Simulation summary

crystal & system & theory & remark & ⁴⁵Sc principal hyperfine coupling constant (smallest in magnitude) [MHz] & eigenvalue of the hyperfine matrix A(⁴⁵Sc) with the middle absolute value [MHz] & principal ⁴⁵Sc hyperfine coupling constant (largest in magnitude) [MHz] & core-polarization contribution to the ⁴⁵Sc isotropic hyperfine coupling constant [MHz] \\
\hline
baddeleyite-type hafnia & Sc-La pair (ScHf–LaHf), charge -1, spin 1/2, about C1 symmetry, nucleus: Sc with 7 O at 2.03 to 2.63 Å, part of the defect, 2.04 Å from the atom with the most spin & DFT-HSE06 & transition-metal guests' couplings missed their lab check; this charge is never the stable one & -10.6 & -13.1 & -13.6 & 1.47 \\